Compound, Space group, Case, Functional, Remark, E_m at -2% biaxial (001) in-plane strain [eV]
theta-Al2O3, C2/m, "Sc migration by the vacancy mechanism, path: the lowest for long-range travel along one line, on Al's site, paired with a vacancy of Al, charge -3", DFT (r2SCAN), a rival form or path lies close; it may have changed its form; not checked against measurements, 2.605